Crystal & Symmetry & System & Functional & Energy of formation [eV] \\
\hline
RhSbTe & P213 & neutral Te vacancy, Te-rich & r2SCAN+rVV10 & 3.68 \\
B1 lead(II) telluride & - & neutral tellurium vacancy (V_Te), Te-rich limit & r2SCAN+rVV10 & 2.41 \\
MgBe2N2 & P-3m1 & neutral N vacancy, N-rich & r2SCAN meta-GGA & 6.57 \\
Ca3Pt4Cd8 & Fm-3m, No. 225 & neutral calcium vacancy (V_Ca), Ca-rich limit & r2SCAN meta-GGA & 1.97 \\
HfZr4N6 & Cmcm & neutral N vacancy, N-rich & r2SCAN meta-GGA & 3.31 \\
ZnNiAl4O8 & F-43m, No. 216 & neutral oxygen vacancy (V_O), O-rich limit & r2SCAN meta-GGA & 6.16 \\
Ag2CdSnTe2Se2 & Fmm2 & neutral Te vacancy, Te-rich & r2SCAN+rVV10 & 1.38 \\
L10 iron palladium & - & neutral iron vacancy (V_Fe), Fe-rich limit & r2SCAN meta-GGA & 1.34 \\
LaNiO3 & R-3c, No. 167 & neutral oxygen vacancy (V_O), O-rich limit & r2SCAN meta-GGA & 2.38 \\
YMoO3 & Pnma, No. 62 & neutral oxygen vacancy (V_O), O-rich limit & r2SCAN+U & 5.72 \\
ZnHf3N2 & P63/mmc, No. 194 & neutral nitrogen vacancy (V_N), N-rich limit & r2SCAN meta-GGA & 3.53 \\
Ba3AlN3 & P63/m & neutral N vacancy, N-rich & r2SCAN meta-GGA & 1.40 \\